compound & space group & system & theory & result \\
\hline
HgSnSeTe & R3m & - & rVV10 & E$_f$ -0.20 eV per atom \\
Fe1 Mn5 & Cmmm & - & AM05 & magnetic moment 3.45 Bohr magnetons per atom \\
Ag2 Mg1 S4 Sn1 & I222 & - & DFT-PBEsol & E$_f$ -0.50 eV per atom \\
Mo7 W5 & P2/m & -1% (001) biaxial strain & DFT (r2SCAN) & total energy per atom referenced to zero strain 5.034 meV atom⁻¹; mean in-plane stress σ$_∥$ (positive = tensile) -5.005 GPa \\
Cl4 Cs1 H2 K1 & I422 & lattice fixed to that of CsKH$_2$Br$_4$ & DFT (r2SCAN) & conduction-band effective mass 0.47 m_0 \\
Ba1 Fe1 La1 Mg2 & P4/mmm & -1% (001) biaxial strain & DFT-PBEsol & near-Fermi-level density of states (DOS, window half-width ≈ 0.2 eV) 0.917 states/eV per atom; total energy per atom referenced to zero strain 1.172 meV atom⁻¹; mean in-plane stress σ$_∥$ (positive = tensile) -0.725 GPa \\
Ge4 Ir3 & R$\bar{3}$m & - & MACE-MPA-0 (machine-learned potential) & G$_{Hill}$ 40.50 GPa; Young's modulus E in the Hill approximation 111.8 GPa; single-crystal elastic constant C11 168.4 GPa; single-crystal elastic constant C12 133.1 GPa; single-crystal elastic constant C13 129.5 GPa; single-crystal elastic constant C33 327.1 GPa \\
Ni8 Zr1 & I4/mmm & - & PET-OMat-S (machine-learned potential) & bulk modulus B 184 GPa \\